With WC, we obtain for double perovskite strontium aluminum tantalate in Fm-3m, #225 a formation energy per atom of -3.2 eV atom⁻¹.
Calculations on Ba2Sb in Fm-3m, #225 with r2SCAN yield a formation energy per atom of -1.1 eV atom⁻¹.
With LDA, we obtain for Bi2AsPSe8 in P1, #1 (remark: doubtful) a formation energy per atom of -0.1 eV atom⁻¹.
Calculations on CaTiF6 in Fm-3m with PET-MAD-S 1.6 (machine-learned potential) yield a formation energy per atom of -3.9 eV atom⁻¹.
With HSE06, we obtain for ordered CdSe0.375Te0.625 in P3m1, #156 (remark: doubtful: it includes the strain energy of another functional's geometry) a formation energy per atom of -0.6 eV atom⁻¹.
With MACE-MPA-0 (machine-learned potential), we obtain for Sr3La4O9 in R3, #146 a formation energy per atom of -3.2 eV atom⁻¹.
With HSE06, we obtain for LaGaOSeS in P21/m, #11 a formation energy per atom of -2.0 eV atom⁻¹.
Calculations on hafnium nitride iodide (HfNI) in P4/nmm, #129 with rVV10 yield a formation energy per atom of -1.5 eV atom⁻¹.